| Crystal | Space group | System | experiment | Theory | Remark | Result |
|---|---|---|---|---|---|---|
| tetragonal PtBaSi₃ | I4mm, No. 107 | (100) surface, 4.4 Å film | - | r²SCAN | doubtful | density of states within about 0.2 eV of the Fermi level 0.504 states/eV per atom |
| monoclinic zirconium titanate (ZrTiO₄) | C2/m, No. 12 | (100) surface, 15.4 Å film | - | GGA-PBE | - | electron affinity 4.06 eV |
| GaAl2As3 | Immm | (001) surface, 22.4 Å film | - | r²SCAN | - | calculated band gap 0.00 eV |
| cubic IrNbTa₂ | Fm-3m, No. 225 | - | - | r²SCAN | - | density of states within about 0.4 eV of the Fermi level 0.438 states/eV per atom |
| CoAs | Pnma | - | - | GGA-PBE | - | net moment 0.13 μB/atom |
| ZrNiSi2 | Pmn21 | (100) surface, 9.6 Å film | - | GGA-PBE | doubtful: it includes the strain energy of another functional's geometry | surface energy 1.29 J/m2 |
| triclinic Sb₄Se₃Te₃ | P-1, No. 2 | neutral interstitial hydrogen atom, 30-atom cell | - | PBE+D3(BJ) | - | calculated gap between filled and empty levels 0.000 eV |
| tetragonal Al₂NiPt | I4/mmm, No. 139 | gold dopant on a platinum site, 1 in 8 | - | MACE-MPA-0 (machine-learned potential) | - | substitution energy 1.53 eV |
| SnSi2Ge3 | P3m1 | neutral Sn vacancy, 24-atom cell, from the pure elements | - | GGA-PBEsol | - | defect formation energy 1.79 eV |
| orthorhombic NiPtV | Imm2, No. 44 | - | - | GGA-PBE | - | energy of formation -0.44 eV/atom |
| triclinic TiHf₂ZrO₈ | P-1, No. 2 | - | - | GGA-PBE | - | mean distance from Hf to its 6 nearest neighbours 2.091 Å |
| wurtzite aluminum phosphide | - | - | - | vdW-DF2 | - | volume 22.2 Å³/atom |
| orthorhombic HZO (HfZrO₄) | Cmmm, No. 65 | (100) surface, 3.5 Å film | - | GGA-PBE | - | mean distance to the nearest neighbour 2.059 Å; distance between the film's outermost nuclei 2.565 Å; shortest distance between two atoms 2.049 Å |
| cubic iron chromium sulfide (FeCr₂S₄) | Fd-3m, No. 227 | - | a = 9.966 Å (daubreeite, spinel type, 298 K, X-ray diffraction) | GGA-PBEsol | - | lattice constant a 9.696 Å |
| Ga2In3As5 | R3m | (11-20) surface, 4.2 Å film | - | r²SCAN | - | mean distance to the nearest neighbour 2.477 Å; distance between the film's outermost nuclei 2.817 Å; shortest distance between two atoms 2.392 Å |
| CaC2-type lutetium dicarbide | I4/mmm, No. 139 | (100) surface, 3.5 Å film | - | r²SCAN | - | work function 3.73 eV |